Rb2Nb(IO3)6 in R-3 by DFT-r2SCAN => Nb spin moment magnitude (with SOC) 0.41 μB, total spin moment M_spin with spin–orbit coupling (SOC) 0.99 μB per formula unit
PuAm6O12 in R-3 by r2SCAN+U => Pu spin moment magnitude (with SOC) 3.32 μB, Am spin moment magnitude (with SOC) 4.95 μB, total spin moment M_spin with spin–orbit coupling (SOC) 29.17 μB per formula unit